compound & space group & case & theory & energy in PBEsol above the lower structure in its try's report [meV per atom] \\
\hline
NbIrGe & Pnma & compare: structure & PBEsol against the same structure relaxed again & 34 \\